Calculated properties

## gas-phase proton-transfer reaction TaF5 + HI → TaF4I + HF
transition-state theory with Eckart tunneling on PW6B95-D3(BJ)//ωB97X-D3(BJ) results
remark: the same calculation in ωB97M-V missed its lab check on rates
log10(k∞/cm³ molecule⁻¹ s⁻¹) at 100 °C: -18.7
log10(k∞/cm³ molecule⁻¹ s⁻¹) at 200 °C: -17.5
log10(k∞/cm³ molecule⁻¹ s⁻¹) at 300 °C: -16.7
log10(k∞/cm³ molecule⁻¹ s⁻¹) at 400 °C: -16.1

## polar Pca2₁ phase of HfO2 with 6.25 cat.% Ti, clamped to the polar phase's (111) plane at +1% biaxial strain, in its own lowest orientation, one quasi-random Hf30Ti2O64 cell
r2SCAN results
remark: not checked against measurements
computed E_gap (counting any defect levels): 3.38 eV

## clean Ge(001)-2×1, reaction In (adatom) + Ge (top layer) → In (top layer) + Ge (adatom) (incorporation of an adatom), 2.56 nm² cell
RPBE//r2SCAN+rVV10 results
remark: not checked against measurements
incorporation energy (negative if favourable): 0.47 eV

## gas-phase dissociation nOctSH⁺ → CH3CH2CH2CH2CH2CH2CH2CHSH + H⁺, parent molecule: 1-octanethiol
ωB97M-V//ωB97X-D3(BJ) results
remark: not checked against measurements
reaction energy for dissociation at 0 K: 8.74 eV